Calculated properties

Calculations on a (110)-oriented orthorhombic ordered Hf0.5Ti0.5Si2 surface (F222) (4.2 Å film) with r2SCAN yield a density of states within about 0.2 eV of the Fermi energy of 0.360 states/eV per atom.